Computed values

cristobalite-like GeSe2 (I-42d), Pb_Ge
functional: r²SCAN+rVV10
Bader charge of the Pb atom (defect charge 0): 0.95 e
Bader charge of the Pb atom (defect charge -2): 0.84 e

interstitial hydrogen in amorphous indium lanthanum oxide (In:La = 5:1), Fermi level at the conduction band edge, relative to ½H2
functional: DFT-r2SCAN
remark: a learned potential made the glass; not checked against measurements; some of its traps are shallow in r2SCAN, and may ionise in a larger cell
standard deviation over sites of the formation energy (charge -1): 0.42 eV

hexagonal La2O3 (P-3m1), (Si_La + V_La) complex, charge -2, C1 but nearly Cs symmetry, local vibrational mode: the 2nd highest of 5, mainly a stretch of O-Si
functional: RPBE at r²SCAN's lattice
remark: its lab check passed, but had no case like this
harmonic wavenumber: 803 cm-1

CH3CH2O adsorbed on Ir(111) precovered with 7.8 Cl per nm², 1.03 nm² cell
functional: RPBE//rev-vdW-DF2
remark: the same calculation in rev-vdW-DF2 missed its lab check on clean surfaces; the layer rearranges into a higher form than its reference, and a lower one may exist; the search may have missed a lower arrangement of the layer
formation energy (against CH4(g), H2O(g) and H2(g)): 3.42 eV
change in adsorption energy from the clean surface (positive if weaker): 0.78 eV

glassy Ga2O3, H atom (neighbours Ga at 1.57 Å (which has 3 O), Ga at 1.85 Å (4 O); nearest O at 2.28 and 2.29 Å) at interstitial H (charge -1; as H on metal; nearest metals Ga at 1.6 Å, Ga at 1.8 Å, Ga at 2.8 Å, Ga at 2.8 Å and Ga at 3.0 Å)
functional: DFT-r2SCAN
remark: such values missed their lab check, which had only other elements; a learned potential made the glass; usually not the lowest form at this charge; includes a lasting rearrangement of the glass
quadrupole coupling C_Q of ²H: 0.090 MHz
field-gradient asymmetry η: 0.22

glassy In2O3, O atom (bonded to 3 In; 3.14 Å from the defect) at interstitial H (charge +1; as a hydroxyl; nearest metals In at 2.6 Å, In at 2.7 Å, In at 2.8 Å, In at 2.9 Å and In at 2.9 Å)
functional: LAK on r²SCAN geometries
remark: such values missed their lab check; a learned potential made the glass
quadrupole coupling C_Q of ¹⁷O: 3.52 MHz

pristine (110) facet of InP, reaction Te(C2H5)2(g) → TeC2H5* + C2H5* (dissociative adsorption; TeC2H5 goes to the In atom and C2H5 to the P atom) at two bonded surface atoms (bare In and bare P), A_cell = 1.47 nm²
functional: RPBE//r²SCAN+rVV10
remark: not checked against measurements
adsorption energy before reaction (negative if bound): -0.27 eV
reaction energy (from the separated reactants to the product): -0.49 eV

wurtzite-phase Ga0.67Sc0.33N(0001) layer between two copper (111) contacts held at the same potential, single-domain ordered-alloy slab with 8 cation planes, minority cations forming zigzag chains, fcc copper strained to fit the slab, atomically abrupt interfaces
functional: r²SCAN+rVV10
remark: not checked against measurements
out-of-plane electric field in the film (negative if it opposes the polarization): 0.1 MV/cm

interstitial F hopping along the Σ3 (111)[1-10] symmetric tilt grain boundary in NiAl with the CsCl structure
functional: DFT-PBEsol
remark: not checked against measurements; some host atoms leave their sites in the lowest form
segregation energy from the same defect in bulk NiAl (negative if bound): -1.50 eV

rutile-phase TiO2 containing 1 La and 1 V in place of Ti atoms per 16 formula units, most stable configuration found, cell and ions fully relaxed, P1 symmetry, ideal rutile axes (a ≤ b)
functional: DFT-PBEsol
remark: not checked against measurements; the rutile cell is partly reconstructed; the rutile cell can't hold a distortion that may lower it
lattice constant a: 4.641 Å
lattice constant b: 4.646 Å
lattice constant c: 2.996 Å
volume per formula unit: 32.28 Å³
largest deviation of a cell angle from 90°: 1.5 degrees

gaseous ZnEtCl, name: chloro(ethyl)zinc
functional: binary-encounter-Bethe (BEB) theory on G0W0 levels//ωB97X-D3(BJ)
remark: this method missed its lab check
peak total electron-impact ionization cross section: 12.3 Å²

Si(100)-(2×1), with one NH2 and one H on each dimer, and every NH2 on the same side of the row, band of the rock of CH3 bonded to Si (the highest in wavenumber of 3 such; 3 modes per cell) at the reacting site after the step N-H* + SiMe3(NMe2) → N-SiMe3* + HNMe2, 1.2 nm² cell
functional: r²SCAN+rVV10
remark: not checked against measurements; the product may have lower forms
infrared intensity (per cell, field normal to the surface): 43 km/mol

the transition state of the gas-phase ligand exchange Ti(CH3CH(CH3)O)4 + Si2H6 → TiH(CH3CH(CH3)O)3 + CH3CH(CH3)OSiH2SiH3, singlet path
functional: ωB97X-D3(BJ)
magnitude of the imaginary frequency: 153 cm-1
Ti-Si distance (additional bond between the two reactants): 2.94 Å
Ti-Si Mayer bond order (additional bond between the two reactants): 0.14
total Hirshfeld charge on the first reactant's atoms: 0.19 e

dissociation of adsorbed MoO2I2 into adsorbed MoOI2 and O on NH-precovered Mo(110) (10.7 NH per nm²), slab cell with a surface area of 1.12 nm²
functional: rev-vdW-DF2
remark: the saddle has no imaginary mode on a rigid slab; the layer rearranges into a higher form than its reference, and a lower one may exist
Mo-O distance in the transition state (breaking bond): 2.87 Å
net Bader charge on the adsorbate in the transition state: -2.15 e
zero-point correction to the forward barrier: -0.01 eV

gas-phase reaction AlMe2(tBu) → AlHMe2 + Me2C=CH2
functional: transition-state theory on ωB97M(2)//PBE0-D3(BJ)
remark: not checked against measurements
log10 of the high-pressure rate constant in s⁻¹ (200 °C): -2.7
log10 of the high-pressure rate constant in s⁻¹ (300 °C): 0.0
log10 of the high-pressure rate constant in s⁻¹ (400 °C): 1.9

wurtzite AlN (P63mc), Fe_Al, charge +1, spin 2, about C3v symmetry, nucleus: N with 1 Fe at 1.89 Å and 3 Al at 1.95 Å, 1.89 Å from the atom with the most spin
functional: DFT-HSE06
isotropic ¹⁴N hyperfine coupling a: 0.37 MHz
axial ¹⁴N hyperfine coupling b (A∥ = a + 2b): -3.72 MHz
quadrupole coupling eQVzz/h of ¹⁴N: 4.07 MHz
field-gradient asymmetry η: 0.00
net spin on the atom (in its Voronoi cell): -0.190 electrons
net s spin on the atom (in its PAW sphere): -0.003 electrons

hydroxylated monoclinic ZrO2(-111) surface bearing 4.5 bridging OH per nm², reaction O-H* + Si2Cl6 → O-Si(SiCl3)Cl2* + HCl (first ligand exchange; SiCl3 = trichlorosilyl), A_cell = 1.33 nm²
functional: r²SCAN+rVV10
remark: not checked against measurements
reaction energy (from the separated reactants to the separated products): -1.31 eV
reaction energy (from the separated reactants to the separated products, at the best site found): -1.46 eV

initially bare cubic TaN(100), then modified (added Cl: 7.8 per nm²), recoil ejection of Cl from the surface, kick along the outward normal to the Cl atom, which has 1 Cl-Ta bond to the surface and is outermost, 0.77 nm² cell at 0 K
functional: DFT-r2SCAN
length of its Cl-Ta bond to the surface (before the kick): 2.30 Å
Bader charge of the kicked Cl (before the kick): -0.51 e
mean Bader charge of the Ta bonded to it (before the kick): 2.14 e

near-interfacial V_O in an amorphous ZrO2/Al2O3 bilayer, both layers amorphous, 0.6 Å from interface 1 on the amorphous ZrO2 side
functional: DFT-HSE06
remark: one site in one model; this method missed its lab check
transition level above valence band of amorphous ZrO2 (+1/0): 4.02 eV

zincite (ZnO), Pt_Zn, charge -1, spin 1/2, about Cs symmetry, nucleus: Zn with 4 O at 1.96 to 1.97 Å, 5.02 Å from the atom with the most spin
functional: DFT-HSE06
remark: the isotropic part lacks core polarization
isotropic ⁶⁷Zn hyperfine coupling a: 6.45 MHz
axial ⁶⁷Zn hyperfine coupling b (A∥ = a + 2b): 0.51 MHz

loss of one N atom from adsorbed N2O to the Rh(111) surface, leaving NO* and N*, at an oxygen precoverage of 9.9 atoms per nm², slab cell with a surface area of 1.01 nm²
functional: RPBE//rev-vdW-DF2
remark: not checked against measurements; the layer rearranges into a higher form than its reference, and a lower one may exist; the search may have missed a lower arrangement of the layer
reaction energy (each species adsorbed separately): 1.02 eV

aluminum substituted for indium near the interface of amorphous Al2O3 with the (001) face of bixbyite In2O3, in the bixbyite In2O3 region, d = 6.6 Å from interface 1
functional: DFT-HSE06
remark: one site in one model; a metastable level; involves a charge at which the stack's own anions bond to each other; this method missed its lab check
transition level above valence band of bixbyite In2O3 (+2/+1): 1.40 eV

non-crystalline In-Zn oxide of metal composition In:Zn = 1:1, Zn atom (bonded to 3 O; 3.78 Å from the defect) at an O vacancy (charge 0; the missing O was bonded to 1 In and 2 Zn; nearest metals Zn at 1.7 Å, In at 1.8 Å, Zn at 2.3 Å, Zn at 3.4 Å and Zn at 3.5 Å)
functional: LAK on r²SCAN geometries
remark: such values missed their lab check; a learned potential made the glass; the structure isn't a minimum in HSE06
quadrupole coupling C_Q of ⁶⁷Zn: 48.5 MHz

Mn diffusion along the Σ5 (001) twist GB in fcc Cu
functional: DFT-r2SCAN
remark: this method missed its lab check
migration barrier of the pair of substitutional Mn and a vacancy on Cu sites (along [310]): 0.40 eV